Simulation summary

rhombohedral cesium thallium gallium fluoride (Cs2TlGa3F12) in No. 166 was studied in r2SCAN shifted to the HSE06 gap, where its n(0) equals 1.54, its high-frequency dielectric constant equals 2.37, its refractive index at 589 nm equals 1.55, its optical anisotropy Δn in the long-wavelength limit equals 0.015, its Δn at 589 nm equals 0.016 and its Abbe no. equals 58.

Within r2SCAN shifted to the HSE06 gap, V5Se4S4 in C2/m is found to have a n(0) of 3.96, a high-frequency dielectric constant of 15.7, a refractive index at 589 nm of 3.19, an optical anisotropy Δn in the long-wavelength limit of 0.728, a Δn at 589 nm of 1.336 and an optical absorption edge at 1 μm⁻¹ (direct transitions only) of 0.88 eV.

tetragonal TlHF2 in No. 140 was studied in r2SCAN shifted to the HSE06 gap, where its n(0) equals 1.76, its high-frequency dielectric constant equals 3.09, its refractive index at 589 nm equals 1.79, its optical anisotropy Δn in the long-wavelength limit equals 0.032, its Δn at 589 nm equals 0.040 and its Abbe no. equals 29.

InS in P-6m2 was studied in r2SCAN+rVV10 shifted to the HSE06 gap, where its n(0) equals 2.57, its high-frequency dielectric constant equals 6.59, its refractive index at 589 nm equals 2.78, its optical anisotropy Δn in the long-wavelength limit equals 0.131, its Δn at 589 nm equals 0.227 and its optical absorption edge at 1 μm⁻¹ (direct transitions only) equals 1.74 eV.

Within r2SCAN shifted to the HSE06 gap, monoclinic potassium sodium lead fluoride (K2NaPbF8) in No. 10 is found to have a n(0) of 1.47, a high-frequency dielectric constant of 2.17, a refractive index at 589 nm of 1.49, an optical anisotropy Δn in the long-wavelength limit of 0.124, a Δn at 589 nm of 0.142 and an Abbe no. of 36.

Within r2SCAN+rVV10 shifted to the HSE06 gap, AuAlS2 in Pccm is found to have a n(0) of 2.47, a high-frequency dielectric constant of 6.12, a refractive index at 589 nm of 2.68, an optical anisotropy Δn in the long-wavelength limit of 0.368, a Δn at 589 nm of 0.626 and an optical absorption edge at 1 μm⁻¹ (direct transitions only) of 2.54 eV.

Within r2SCAN+U shifted to the HSE06 gap, triclinic BaFe(BO3)2 in No. 2 is found to have a n(0) of 2.44, a high-frequency dielectric constant of 5.95, an optical anisotropy Δn in the long-wavelength limit of 1.045, a Δn at 589 nm of 0.336, an optical absorption edge at 1 μm⁻¹ (direct transitions only) of 1.45 eV and a calculated absorption onset energy minus bandgap of 0.13 eV.

monoclinic potassium tantalum oxide (K5TaO5) in No. 15 was studied in r2SCAN shifted to the HSE06 gap, where its n(0) equals 1.70, its high-frequency dielectric constant equals 2.89, its refractive index at 589 nm equals 1.73, its optical anisotropy Δn in the long-wavelength limit equals 0.026, its Δn at 589 nm equals 0.032 and its Abbe no. equals 35.

Within r2SCAN shifted to the HSE06 gap, triclinic Ba4(HF2)(PF6)3F4 in No. 2 is found to have a n(0) of 1.45, a high-frequency dielectric constant of 2.10, a refractive index at 589 nm of 1.45, an optical anisotropy Δn in the long-wavelength limit of 0.030, a Δn at 589 nm of 0.031 and an Abbe no. of 110.

Within r2SCAN+rVV10 shifted to the HSE06 gap, monoclinic indium selenide (In2Se5) in No. 15 is found to have a n(0) of 2.82, a high-frequency dielectric constant of 7.98, a refractive index at 589 nm of 3.24, an optical anisotropy Δn in the long-wavelength limit of 0.182, a Δn at 589 nm of 0.231 and an optical absorption edge at 1 μm⁻¹ (direct transitions only) of 1.95 eV.

orthorhombic LaP6N12H4 in No. 39 was studied in r2SCAN shifted to the HSE06 gap, where its n(0) equals 2.19, its high-frequency dielectric constant equals 4.81, its refractive index at 589 nm equals 2.07, its optical anisotropy Δn in the long-wavelength limit equals 0.134, its Δn at 589 nm equals 0.254 and its optical absorption edge at 1 μm⁻¹ (direct transitions only) equals 1.39 eV.

Within r2SCAN+rVV10 shifted to the HSE06 gap, tetragonal BaYSe2F in No. 123 is found to have a n(0) of 2.24, a high-frequency dielectric constant of 5.02, a refractive index at 589 nm of 2.38, an optical anisotropy Δn in the long-wavelength limit of 0.263, a Δn at 589 nm of 0.351 and an optical absorption edge at 1 μm⁻¹ (direct transitions only) of 2.78 eV.

monoclinic cesium strontium neptunium sulfide (Cs2Sr2NpS6) in No. 12 was studied in r2SCAN+rVV10 shifted to the HSE06 gap, where its n(0) equals 2.23, its high-frequency dielectric constant equals 4.98, its refractive index at 589 nm equals 2.92, its optical anisotropy Δn in the long-wavelength limit equals 0.093, its Δn at 589 nm equals 0.619 and its optical absorption edge at 1 μm⁻¹ (direct transitions only) equals 1.94 eV.

orthorhombic barium praseodymium nickel oxide (BaPr2NiO5) in No. 71 was studied in r2SCAN+U shifted to the HSE06 gap, where its n(0) equals 2.06, its high-frequency dielectric constant equals 4.24, its refractive index at 589 nm equals 2.11, its optical anisotropy Δn in the long-wavelength limit equals 0.045, its Δn at 589 nm equals 0.049 and its Abbe no. equals 31.

monoclinic barium tin arsenide (Ba3Sn2As4) in No. 15 was studied in r2SCAN+rVV10 shifted to the HSE06 gap, where its n(0) equals 3.12, its high-frequency dielectric constant equals 9.74, its refractive index at 589 nm equals 3.83, its optical anisotropy Δn in the long-wavelength limit equals 0.227, its Δn at 589 nm equals 0.191 and its optical absorption edge at 1 μm⁻¹ (direct transitions only) equals 1.36 eV.

tetragonal potassium thallium tantalum telluride (K2TlTaTe4) in No. 82 was studied in r2SCAN+rVV10 shifted to the HSE06 gap, where its n(0) equals 2.55, its high-frequency dielectric constant equals 6.49, its refractive index at 589 nm equals 3.43, its optical anisotropy Δn in the long-wavelength limit equals 0.307, its Δn at 589 nm equals 0.787 and its optical absorption edge at 1 μm⁻¹ (direct transitions only) equals 1.89 eV.

Within r2SCAN shifted to the HSE06 gap, cubic lithium iridium cadmium hydride (LiIrCdH6) in No. 216 is found to have a n(0) of 2.17, a high-frequency dielectric constant of 4.70, a refractive index at 589 nm of 2.22, an Abbe no. of 31, an optical absorption edge at 1 μm⁻¹ (direct transitions only) of 5.42 eV and a calculated absorption onset energy minus bandgap of 1.00 eV.

orthorhombic rubidium silver copper chloride (Rb2AgCuCl4) in No. 70 was studied in r2SCAN+rVV10 shifted to the HSE06 gap, where its n(0) equals 1.70, its high-frequency dielectric constant equals 2.90, its refractive index at 589 nm equals 1.73, its optical anisotropy Δn in the long-wavelength limit equals 0.031, its Δn at 589 nm equals 0.031 and its Abbe no. equals 38.

trigonal cesium calcium bismuth chloride (CsCaBiCl6) in No. 149 was studied in r2SCAN+rVV10 shifted to the HSE06 gap, where its n(0) equals 1.74, its high-frequency dielectric constant equals 3.02, its refractive index at 589 nm equals 1.78, its optical anisotropy Δn in the long-wavelength limit equals 0.012, its Δn at 589 nm equals 0.014 and its Abbe no. equals 25.

Within r2SCAN+rVV10 shifted to the HSE06 gap, trigonal cesium lead magnesium chloride (CsPbMgCl6) in No. 149 is found to have a n(0) of 1.85, a high-frequency dielectric constant of 3.42, a refractive index at 589 nm of 2.21, an optical anisotropy Δn in the long-wavelength limit of 0.062, a Δn at 589 nm of 0.359 and an optical absorption edge at 1 μm⁻¹ (direct transitions only) of 0.92 eV.

tetragonal Ba2HfO2S2 in No. 139 was studied in r2SCAN shifted to the HSE06 gap, where its n(0) equals 2.21, its high-frequency dielectric constant equals 4.86, its refractive index at 589 nm equals 2.29, its optical anisotropy Δn in the long-wavelength limit equals 0.084, its Δn at 589 nm equals 0.106 and its Abbe no. equals 20.

monoclinic barium selenide (BaSe3) in No. 7 was studied in r2SCAN+rVV10 shifted to the HSE06 gap, where its n(0) equals 2.58, its high-frequency dielectric constant equals 6.64, its refractive index at 589 nm equals 2.92, its optical anisotropy Δn in the long-wavelength limit equals 0.491, its Δn at 589 nm equals 0.802 and its optical absorption edge at 1 μm⁻¹ (direct transitions only) equals 1.55 eV.

Within r2SCAN+rVV10 shifted to the HSE06 gap, orthorhombic cesium silver zirconium selenide (Cs2Ag2ZrSe4) in No. 21 is found to have a n(0) of 2.30, a high-frequency dielectric constant of 5.27, a refractive index at 589 nm of 2.45, an optical anisotropy Δn in the long-wavelength limit of 0.052, a Δn at 589 nm of 0.061 and an Abbe no. of 10.

cubic cesium calcium cobalt chloride (Cs2CaCoCl6) in No. 225 was studied in r2SCAN+U+rVV10 shifted to the HSE06 gap, where its n(0) equals 1.73, its high-frequency dielectric constant equals 3.00, its refractive index at 589 nm equals 1.76, its Abbe no. equals 44, its optical absorption edge at 1 μm⁻¹ (direct transitions only) equals 4.73 eV and its calculated absorption onset energy minus bandgap equals 0.24 eV.